DFT results

crystal; space group; system; method; result
Y₅SiSe₄; I4/m, tetragonal; -; hybrid DFT (HSE06); density of states within about 0.2 eV of the Fermi level 0.357 states/eV per atom
CoPdNi2; P3m1; (11-20) surface, 3.9 Å film; DFT-PBEsol; surface energy 2.34 J/m2
Ga2Sn2Bi; I4/mmm; (101) surface, 7.5 Å film; DFT (r2SCAN); surface energy 0.31 J/m2
Mg₄La₂PdAu; Amm2, orthorhombic; -; r2SCAN+rVV10; density of states within about 0.4 eV of the Fermi level 0.568 states/eV per atom
SnSb2Te4; R-3m; Pb substituting for Sn, 1 in 4; rVV10; substitution energy -0.12 eV
Sc₂RhIn₈; P4/mmm, tetragonal; neutral missing In atom (v_In) (site 2 of 3), 33-atom supercell; r2SCAN+rVV10; density of states within about 0.4 eV of the Fermi level 0.381 states/eV per atom
Y₂CI₂; R3̄m, rhombohedral; sheet, layer count 2; HSEsol; theoretical smallest direct gap 1.553 eV
Bi₃Sb₅O₁₄; P1, triclinic; -; DFT (r2SCAN); mean electron mass 1.21 m_e